Simulation summary

## Cu2SnTe3 (Cm, monoclinic), Zn_{Cu}, site fraction 1/10
DFT (PBEsol) results
density of states within about 0.4 eV of the Fermi level: 0.331 states/eV per atom